a free-standing (011) film of 12 cation layers cut from polar orthorhombic (Pca21) ZrO2, polar axis c, 1×2 cell, with 1 × (O²⁻ added on the positive face and O²⁻ taken off on the negative face) per 76 Å² cell
functional: one-shot HSE06 on r2SCAN+rVV10 orbitals and geometries
remark: not checked against measurements; the k-mesh can miss a band edge
electron affinity (from the bulk band edge, polarization's positive face): 1.40 eV
electron affinity (from the bulk band edge, polarization's negative face): 1.49 eV